{"formula": "Fe2MnGa", "sg": "#71", "xc": "r2SCAN", "shear modulus [GPa]": 56.8, "Young's modulus E [GPa]": 148, "lateral contraction ratio ν": 0.30, "crystal density [g cm⁻³]": 7.66, "modulus of hydrostatic compression [GPa]": 119, "universal anisotropy factor AU": 4.9}
{"formula": "K3PmHo2Se6", "sg": "#12", "xc": "r²SCAN+rVV10", "me* along b [m_0]": 0.46, "electron effective mass along [100] [m_0]": 0.46, "effective electron mass along c* [m_0]": 0.72}
{"formula": "HfIr6Al5", "sg": "#71", "xc": "r2SCAN", "imaginary part of the interband dielectric function at 0.5 eV": 43, "imaginary part of the interband dielectric function at 0.75 eV": 39, "imaginary part of the interband dielectric function at 1 eV": 23, "imaginary part of the interband dielectric function at 1.25 eV": 19, "imaginary part of the interband dielectric function at 1.5 eV": 16, "imaginary part of the interband dielectric function at 2 eV": 13}
{"formula": "Na3Ca2PaS6", "sg": "#12", "xc": "r²SCAN+SOC", "VB spin splitting [meV]": 0.00, "VB spin-splitting coefficient α [eV Å]": 0.00, "conduction-electron spin splitting [meV]": 0.00, "conduction-band spin-splitting coefficient α [eV Å]": 0.00}
{"formula": "K3VSi2O7", "sg": "#63", "xc": "r²SCAN+U", "electron density-of-states effective mass [m_0]": 7.7, "effective density of states in the conduction band at room temperature [cm^-3]": 5.4e+20, "energy distance to the next-lowest conduction band with the same spin orientation [eV]": 0.00, "effective mass of holes [m_0]": 9.1, "density-of-states mass md* for holes [m_0]": 6.7, "effective valence band density of states (300 K) [cm^-3]": 4.3e+20}
{"formula": "La8PdZn2", "sg": "#12", "xc": "r2SCAN", "5d-projected local density of states at the Fermi level per eV per lanthanum atom": 1.03, "4f-projected local density of states at the Fermi level per eV per lanthanum atom": 0.12, "4d-projected local density of states at the Fermi level per eV per palladium atom": 0.22, "3d-projected local density of states at the Fermi level per eV per zinc atom": 0.018}
{"formula": "V2PtN", "sg": "Cmcm", "xc": "r2SCAN", "Fermi-level DOS including spin-orbit effects [per eV per atom]": 0.70, "cohesive energy Ec including the spin-orbit interaction [eV atom⁻¹]": 5.74}
{"formula": "Gd2MgGe2", "sg": "P4/mbm", "xc": "r2SCAN", "net magnetization [μB/atom]": 0.00}
{"formula": "BiSb3Se6", "sg": "P21/m", "xc": "r²SCAN+rVV10", "elastic tensor component C46 [GPa]": 5.3}
{"formula": "Fe4Si", "sg": "#87", "xc": "r2SCAN", "magnetic moment on the iron atom [μ_B]": 2.62, "magnetic moment on the silicon atom [μ_B]": -0.10}
{"formula": "SrAgZnGa2", "sg": "#119", "xc": "r2SCAN", "imaginary part of the interband dielectric function at 3 eV": 11, "imaginary part of the interband dielectric function at 5 eV": 5.1}
{"formula": "C4H6FeO6", "sg": "#19", "xc": "r²SCAN+U+rVV10 shifted to the HSE06 gap", "index of refraction along a at a wavelength of 589 nm": 1.65, "RI at 589 nm (along b)": 1.69, "c-axis refractive index at 589 nm": 1.65}
{"formula": "Y3ScO6", "sg": "#36", "xc": "r2SCAN", "effective mass of electrons along the crystallographic c axis [m_0]": 2.8, "me* along b [m_0]": 3.9, "electron effective mass along [100] [m_0]": 7.7}
{"formula": "SrAuGa", "sg": "P-6m2", "xc": "r2SCAN", "cell volume per atom [Å^3/atom]": 25.1}
{"formula": "TiAl5", "sg": "#65", "xc": "r2SCAN", "ΔEf [eV atom⁻¹]": -0.21}
{"formula": "Mn5B2As", "sg": "#140", "xc": "r2SCAN", "magnitude of CQ(As) [MHz]": 44.5, "highest NQR transition frequency for As [MHz]": 22.3}